{"compound": "tetragonal YSi2(001) deposited on TiSi2(010) [Cmcm]", "method": "r2SCAN+rVV10", "work of separation [J/m²]": 2.52, "shortest distance across [Å]": 2.43, "contact potential [eV]": 0.78}